Computed values

r²SCAN gives Mg-doped monoclinic Hf0.5Zr0.5O2 (P21/c) with Mg on 3.12% of cation sites and charge-compensating vacancies on 1.56% of O sites (in-plane lattice fixed to the polar phase's (111) plane at +2% biaxial strain, most stable orientation of this phase, one Zr16Hf15MgO63 special quasirandom structure) (remark: not checked against measurements) a mean static permittivity (at fixed strain) of 19.8, a static permittivity normal to the film (at fixed strain, with its long axis at about 55° to the film's normal, its twofold axis at about 55° to the film's normal and the normal within its obtuse angle) of 20.9, a mean optical permittivity of 4.78, a lowest principal static permittivity (at fixed strain) of 16.6, a middle principal static permittivity (at fixed strain) of 21.1 and a highest principal static permittivity (at fixed strain) of 21.8.

PBE0-D3(BJ) on r²SCAN+rVV10 geometries predicts that one Kr atom in Si3N4 glass (in one cell's bottleneck window, ringed by 5 silicon and 5 nitrogen atoms, centered 1.68 Å from the nearest atom of the unperturbed matrix, closest approach 2.39 Å between krypton and silicon) (remark: not checked against measurements; a learned potential made the glass; bonds of the glass change; a lower path may be missing) has a barrier to permeation (highest point of the easiest path through the glass, relative to the free gas) of 8.31 eV and a barrier to diffusion (highest point of the easiest path through the glass, relative to the lowest site) of 6.84 eV.

scalar-relativistic ωB97M-V gives a pair of neutral B and V atoms in vacuum (lowest-energy state found, with respect to the isolated atoms) (remark: not checked against measurements) an interaction energy (0.1 Å apart) of 8468.6 eV, an interaction energy (0.125 Å apart) of 5947.7 eV, an interaction energy (0.15 Å apart) of 4388.0 eV, an interaction energy (0.2 Å apart) of 2588.9 eV, an interaction energy (0.25 Å apart) of 1623.0 eV and an interaction energy (0.3 Å apart) of 1067.0 eV.

GGA-PBEsol predicts that B at the coincidence interface of Ir(111) with Si-terminated 3C-SiC(111) (one solute atom per 0.77 nm², matched at 4:3 surface cells, rotated by 30°, SiC strained by 1.9% and 1.9%) (remark: the same calculation in r2SCAN missed its lab check; an idealized interface, with no sites tried inside the SiC; the conductor would break within itself first; includes a transfer of charge that parted faces wouldn't have) has a Rice-Wang change in the work of separation per solute atom (negative if embrittling) (solute on the SiC fracture surface) of -0.38 eV.

rev-vdW-DF2 gives the reaction Al(N(CH3)2)3Br* → Al(N(CH3)2)2Br* + N(CH3)2* on Al-terminated γ-TiAl(110) (remark: this method puts whole depositions too far uphill) a reaction energy (each species adsorbed separately) of -0.60 eV.

r²SCAN+rVV10 gives HF-covered hydroxylated monoclinic HfO2(-111) (terminal OH 2.3 nm⁻², bridging OH 2.3 nm⁻², HF 3.1 nm⁻²) (1.31 nm^2 surface supercell) (remark: from a provisional projection) a mean ICOHP of the intact back bonds to Hf before the modification (surface O bonded to 1 H of the added atoms) of -4.49 eV and a mean ICOHP of the intact back bonds to Hf after the modification (surface O bonded to 1 H of the added atoms) of -3.09 eV.

r²SCAN+rVV10 gives a Cl atom (in a molecule with no bond to the surface; bonded to 2 F) of intact adsorbed ClF3 on O(2×2)/Ru(0001) surface with hcp-site O at 1/4 ML coverage (areal coverage of 0.99 per square nanometer) (remark: partly dissociated, with a bond stretched by over 18%; at best metastable, as a reacted form is lower) a shortest bond length Cl-F of 1.67 Å, a longest bond length Cl-F of 1.70 Å and a height above the adsorbate-free surface's top heavy atom of 1.9 Å.

HSE gives an N dangling bond (backed by three Ga) with S in place of the N near the interface of Al2SiO5 on GaN(0001) (interface 2 (Al2SiO5 on N-polar GaN(000-1)), 1.2 Å into the GaN) (remark: one site in one model; this method missed its lab check) an isotropic N-14 hyperfine coupling of the atom with the most spin (charge state +1) of 35.7 MHz.